[B3LYP-D4/C-PCM] first transition state in the aqueous cleavage of the Si-P bond of Si(OH)3-PH2 (a cluster model of phosphorus-doped silicon) by HF, 3 further explicit waters, etchant at 1 mol/L, associative path; at this point: Si-F forms and 2 H transfers: d(Si–P) for the bond to the leaving group = 2.264 angstrom, magnitude of the imaginary wavenumber = 144 cm^-1, Si···F distance for the bond being formed = 2.103 angstrom, entering group–reaction centre–leaving group angle = 82 deg
[ωB97X-D3(BJ)] gas-phase protolysis SiH(N(CH3)2)3 + PH3 → CH3N(CH3)SiH(PH2)N(CH3)CH3 + HN(CH3)2: length of the newly formed Si–P bond in the first product = 2.25 angstrom, Mayer bond index for the Si-P bond formed in the first product = 1.05, Hirshfeld stockholder charge on the first product's silicon atom = 0.34 e, interatomic distance R(H-N) of the newly created bond in the second product = 1.01 angstrom, Mayer bond order (MBO) of the newly formed H–N bond in the second product = 0.98